Computed values

Crystal & Symmetry & Theory & Bare plasma frequency ω_pl [eV] & rms Fermi velocity ⟨v_F²⟩^(1/2) [×10⁵ m/s] & Figure of merit ρ_0λ [×10⁻¹⁶ Ω m²] & Lowest free-carrier plasma energy [eV] & Largest principal value of ω_p [eV] & Best-axis ρλ [×10⁻¹⁶ Ω m²] \\
\hline
monoclinic SnPd3Sb2 & P2_1/m, No. 11 & r2SCAN & 4.67 & 6.10 & 15.0 & 3.56 & 5.58 & 11.1 \\
monoclinic SnAgBa4 & C2/c, No. 15 & r2SCAN & 1.38 & 2.07 & 60.6 & 0.79 & 1.73 & 41.7 \\